Formula; Symmetry; Method; Lattice constant a [Å]; Lattice constant b [Å]; Lattice constant c [Å]; Density [g/cm³]; Mean distance to the nearest neighbour [Å]; Shortest distance between two atoms [Å]
orthorhombic Ba1 Cu1 Mn1 Se3; Cmcm; r²SCAN; 4.051; 13.79; 10.05; 5.828; 2.602; 2.410